Computed values

harmonic transition-state theory on r2SCAN+rVV10//rev-vdW-DF2 predicts that the reaction Rh(acac)(cod)* → Rh(acac)* + cod* on Rh(111) precovered with 15.9 Zn per nm² (1.57 nm² cell, acac: acetylacetonate, cod: 1,5-cyclooctadiene) (remark: the same calculation in rev-vdW-DF2 missed its lab check on clean surfaces' barriers; only an estimate, as no saddle converged; the slab's lower magnetic state isn't used; may be too fast, as any rise to the separated fragments isn't counted) has a log10 of the forward rate constant in s⁻¹ (200 °C) of 0.3, a log10 of the forward rate constant in s⁻¹ (300 °C) of 2.8, a log10 of the forward rate constant in s⁻¹ (400 °C) of 4.5 and a log10 of the reaction probability per collision from the gas (300 °C) of -6.5.
harmonic transition-state theory on r2SCAN+rVV10//rev-vdW-DF2 gives the reaction HCOOH* → CHOH* + O* on Ir(111) precovered with 1.9 hfac per nm² (1.61 nm² cell, hfac: hexafluoroacetylacetonate) (remark: the same calculation in rev-vdW-DF2 missed its lab check on clean surfaces' barriers) a log10 of the forward rate constant in s⁻¹ (200 °C) of 2.4, a log10 of the forward rate constant in s⁻¹ (300 °C) of 4.0, a log10 of the forward rate constant in s⁻¹ (400 °C) of 5.1 and a log10 of the backward rate constant in s⁻¹ (300 °C, per site at unit coverages) of 5.7.